Mg8In5Ga (I-4) by r2SCAN meta-GGA -> absorption of a small sphere in water (400 to 700 nm) 6.7 μm²/μm³, absorption of a small sphere in water (700 to 1350 nm) 1.6 μm²/μm³
Rh4InBi12 (Im-3) by r²SCAN+rVV10 -> absorption of a small sphere in water (400 to 700 nm) 11 μm²/μm³, absorption of a small sphere in water (700 to 1350 nm) 2.9 μm²/μm³
GaAu8Si2 (C2/m) by r2SCAN meta-GGA -> absorption of a small sphere in water (400 to 700 nm) 16 μm²/μm³, absorption of a small sphere in water (700 to 1350 nm) 2.5 μm²/μm³
Ga4CuNi3La2 (P-4m2) by r2SCAN meta-GGA -> absorption of a small sphere in water (400 to 700 nm) 22 μm²/μm³, absorption of a small sphere in water (700 to 1350 nm) 5.4 μm²/μm³
Zn2RhGe (P63/mmc) by r2SCAN meta-GGA -> absorption of a small sphere in water (400 to 700 nm) 13 μm²/μm³, absorption of a small sphere in water (700 to 1350 nm) 5.2 μm²/μm³
Hf2Ni12P7 (P-6) by r2SCAN meta-GGA -> absorption of a small sphere in water (400 to 700 nm) 16 μm²/μm³, absorption of a small sphere in water (700 to 1350 nm) 5.9 μm²/μm³
SnSc2P (R-3m) by r2SCAN meta-GGA -> absorption of a small sphere in water (400 to 700 nm) 16 μm²/μm³, absorption of a small sphere in water (700 to 1350 nm) 4.7 μm²/μm³
ZnSrBaGe (F-43m) by r2SCAN meta-GGA -> absorption of a small sphere in water (400 to 700 nm) 20 μm²/μm³, absorption of a small sphere in water (700 to 1350 nm) 5.9 μm²/μm³
InRhNiMn (F-43m) by r2SCAN meta-GGA -> absorption of a small sphere in water (400 to 700 nm) 20 μm²/μm³, absorption of a small sphere in water (700 to 1350 nm) 7.5 μm²/μm³
Sn2Ni3La (P-62m) by r2SCAN meta-GGA -> absorption of a small sphere in water (400 to 700 nm) 18 μm²/μm³, absorption of a small sphere in water (700 to 1350 nm) 6.1 μm²/μm³
ordered Ba0.5Ca0.5AuAl (P-3m1) by r2SCAN meta-GGA -> absorption of a small sphere in water (400 to 700 nm) 39 μm²/μm³, absorption of a small sphere in water (700 to 1350 nm) 4.6 μm²/μm³
HfSc2YP4 (P2/m) by r2SCAN meta-GGA -> absorption of a small sphere in water (400 to 700 nm) 12 μm²/μm³, absorption of a small sphere in water (700 to 1350 nm) 9.3 μm²/μm³